Simulation summary

- In3Ga2AlN6 [Cm]: PBEsol+D3(BJ) calculated band gap 0.96 eV
- ordered Sn0.25Ge0.75 (11-20) [R3m], 4.2 Å film, hydrogen-capped: PBE+D3 electron affinity 3.29 eV
- InGa2Sb3 [P1], neutral V_In (site 2 of 2), 24-atom cell, from the pure elements: DFT-PBEsol formation energy 1.79 eV
- ordered Sb2Se1.5Te1.5 (010) [C2/m], 8.3 Å film: HSE03 calculated band gap 1.47 eV; vs experiment: bulk Sb2Se1.5Te1.5 (alloy): optical gap 0.09 eV (optical properties)